{"compound": "hexagonal CdS", "space_group": "P-6m2", "method": "PBE", "average DOS within approximately ±0.4 eV of the Fermi level [states/eV per atom]": 0.188}
{"compound": "trigonal W2NbCrN4", "space_group": "P3m1", "system": "+2% biaxial strain in the (0001) plane, other dimensions held", "method": "PBEsol", "average DOS within approximately ±0.4 eV of the Fermi level [states/eV per atom]": 0.511, "strain energy per atom [meV per atom]": 19.77, "average of the two in-plane principal stresses (tension taken as positive) [GPa]": 15.56}
{"compound": "Zr10AlSi6Sn", "space_group": "P-31m", "method": "r²SCAN", "average DOS within approximately ±0.4 eV of the Fermi level [states/eV per atom]": 0.563}
{"compound": "tetragonal Ni9Al2Ge", "space_group": "P4/mmm", "system": "+2.25% biaxial strain in the (100) plane", "method": "r²SCAN", "remark": "doubtful", "average DOS within approximately ±0.4 eV of the Fermi level [states/eV per atom]": 0.613, "electron spin polarization in an energy window around EF [%]": -43.99}
{"compound": "RuCo2NiSi8", "space_group": "P2/m", "system": "+1% biaxial strain in the (001) plane", "method": "PBE", "remark": "doubtful: the average over energy may be far from the value at the Fermi level itself, and can even change the other way", "average DOS within approximately ±0.4 eV of the Fermi level [states/eV per atom]": 0.346}
{"compound": "rhombohedral Ta5NbN6", "space_group": "R3", "method": "r²SCAN", "average DOS within approximately ±0.4 eV of the Fermi level [states/eV per atom]": 0.222}
{"compound": "cubic Sn3Sb4", "space_group": "Fd-3m", "system": "at 3 GPa", "method": "r²SCAN", "average DOS within approximately ±0.4 eV of the Fermi level [states/eV per atom]": 0.584}
{"compound": "hollandite-type KIr4O8", "space_group": "I4/m", "system": "-1% uniaxial strain along [001]", "method": "vdW-DF2", "remark": "doubtful: the average over energy may be far from the value at the Fermi level itself, and can even change the other way", "average DOS within approximately ±0.4 eV of the Fermi level [states/eV per atom]": 0.543}